First-principles data

formula; case; theory; remark; standard deviation of the whole ESR pattern from In, Ga and H hyperfine splittings [mT]; standard deviation of the whole ESR pattern from In, Ga and H hyperfine splittings (without the nucleus that adds most) [mT]; participation ratio of the spin (as a share of a cell of about 170 atoms)
amorphous InGaZnO4; "O vacancy holding one H (charge 0; as H on metal; the missing O was bonded to 2 In and 1 Ga; nearest metals Ga at 2.1 Å, Ga at 2.3 Å, In at 2.5 Å, In at 2.7 Å and In at 3.4 Å)"; DFT-r2SCAN; "not checked against measurements; a learned potential made the glass; it may ionize in a larger cell; this form is never the stable one in HSE06"; 677.9; 34.9; 0.034